First-principles data

r2SCAN+SOC run on fluorite-type Sn2Pt, Y_Pt center, 1 in every 8 substituted finished: DOS within ~0.4 eV of EF = 0.370 states/eV per atom
LDA run on SnPt4 (C2/c, no. 15), neutral v_Sn center, supercell size: 30 atoms finished: DOS within ~0.4 eV of EF = 0.687 states/eV per atom